Simulation summary

r2SCAN predicts that HfTe3 (P21/m) has a solar absorption efficiency of a flat surface of 56 %, a localized surface plasmon resonance quality factor −ε_1/ε_2 at 633 nm of 0.00, a reflectivity at 633 nm of 42 % and a luminous transmittance in daylight (10 nm film) of 51 %.
DD-r2SCANH with spin-orbit coupling predicts that K2ScReO6 (potassium scandium rhenium oxide) (Fm-3m) has a DD-r2SCANH minimum direct gap minus fundamental gap of 0.00 eV.
r2SCAN gives SrCd5 intermetallic (P6/mmm) a highest Γ-point phonon frequency without LO–TO splitting of 160 cm-1, a frequency of the lowest-lying optical mode of 37 cm-1 and a frequency of Sr vibrating in phase with its periodic images of 90 cm-1.
HSE06 predicts that AgCdF3 (silver cadmium fluoride) (R3c) has a calculated direct gap E_g^dir of 3.13 eV.
r2SCAN+rVV10 gives NaZn2InTe4 (I-42m) a calculated E_g of 1.5 eV.
HSE06 predicts that NbS2Cl2 (Cm) has a calculated direct gap E_g^dir of 2.09 eV.
r2SCAN predicts that CsRbCoH5 (cesium rubidium cobalt hydride) (Ama2) has an E_form of -0.2 eV atom⁻¹.
HSE06+D3 gives Te2BrCl (C2/m) a net magnetic moment μ of 0.0 μ_B/atom.
r2SCAN+rVV10 predicts that YCCl (C2/m) has a crystal density of 3.82 g/cm³, an energy relative to the most stable decomposition products of 17 meV/atom, a cohesive energy (E_coh) of 6.00 eV atom⁻¹ and a D(E_F) of 0.24 per eV per atom.
r2SCAN+rVV10 predicts that ScTh2Te4 (scandium thorium telluride) (C2/m) has a V/N of 32 Å^3/atom.
r2SCAN predicts that Lu2ScIn intermetallic (P4/mmm) has a V/N of 25 Å^3/atom.
r2SCAN+rVV10 predicts that K3VTe2S2 (Fmm2) has a crystal density of 3.10 g/cm³, an energy relative to the most stable decomposition products of 76 meV/atom and a cohesive energy (E_coh) of 3.48 eV atom⁻¹.
r2SCAN predicts that CsNbB2O6 (Cm) has a high-frequency dielectric constant of 3.22, a frequency of the lowest-lying optical mode of 55 cm-1, a highest optical phonon frequency for q → 0 including the nonanalytic term of 1494 cm-1, a total width of the hyperbolic bands of 709 cm-1 and a lowest polar phonon frequency of 55 cm-1.
PBEsol predicts that Pd2GeSb (P-6m2) has a net magnetic moment μ of 0.0 μ_B/atom.
an independent-particle absorption spectrum (r2SCAN, shifted to HSE06's gap) predicts that K5InB6O12 (C2) has a birefringence value (Δn) at λ = 589 nm of 0.097, a RI at 589 nm of 1.67 and a calculated offset of the absorption edge above E_g of 0.00 eV.
r2SCAN+rVV10 gives Cs2TiI6 (cesium titanium iodide) (Fm-3m) a V/N of 41 Å^3/atom.
Measurements on Hf2Si (I4/mcm) find a formation enthalpy of -188.3 kJ/mol. r2SCAN predicts that Hf2Si (hafnium silicide) (I4/mcm) has an E_form of -0.8 eV atom⁻¹.
PBEsol+DMFT at 600 K with a fixed double counting predicts that Fe8N (iron nitride) (I4/mmm) (double counting: fixed, kelvin: 600) has a spectral weight on magnetic ions normalised to the total at the poorer edge of the DMFT energy gap, assigned 0 if there is no gap or a broad band sets it of 0.0 %.
r2SCAN+rVV10 predicts that KMgAlF6 (Imma) (remark: without LO-TO splitting) has a highest phonon wavenumber at q = 0 (without LO–TO splitting) of 663 cm-1.
r2SCAN gives β-NaFeO2-type ZnGeN2 an electron DOS mass of 0.20 m0, a minimum directional electron effective mass of 0.19 m0, a maximum directional electron effective mass of 0.22 m0, a vertical energy gap from the conduction band edge to the next band up of 2.53 eV, a hole density-of-states effective mass of 1.70 m0 and a hole effective mass in the lightest direction of 0.77 m0.
r2SCAN+rVV10 gives RbHSe (P2_1/m) a pressure coefficient of the mean refractive index of 42.66 10⁻³ per GPa, a maximum acousto-optical figure of merit n⁶p²/(ρv³) for longitudinal sound waves of 50.97 10⁻¹⁵ s³/kg and a highest value of the Brillouin figure n⁷p²/(ρv) of 346.5 10⁻⁹ m² s/kg.
r2SCAN+rVV10 predicts that AlSbO4 (I-4) has an E_form of -2.0 eV atom⁻¹.
r2SCAN predicts that Mg3TeO6 (R3) has an E_form of -2.3 eV atom⁻¹.
r2SCAN gives LuCo3B2 (P6/mmm) an E_form of -0.4 eV atom⁻¹.